formula  space group  method  result
ZrRh<sub>6</sub>Si<sub>3</sub>P  P-6m2, no. 187  DFT-r2SCAN  bulk modulus 236 GPa
Tl<sub>2</sub>PtF<sub>6</sub>  Fm-3m, no. 225  DD-r²SCANH with spin-orbit coupling  calculated band gap 5.9 eV
Li<sub>3</sub>Co<sub>2</sub>Ge<sub>2</sub>  R-3m, no. 166  DFT-r2SCAN  formation energy -0.2 eV/atom
AlB<sub>3</sub>O<sub>6</sub>  P6<sub>3</sub>mc, no. 186  DFT-HSE06  calculated band gap 9.2 eV